[r2SCAN on r2SCAN+rVV10 geometries] clean CoSi2(111) surface with Si–Co–Si trilayer termination, reacted Si2Cl6 (split into Cl5Si2 (on Co) and Cl (on Co and Si)), surface concentration Γ = 0.91 nm⁻² (remark: other products may be lower): work function Φ of the adsorbate/substrate system = 5.77 eV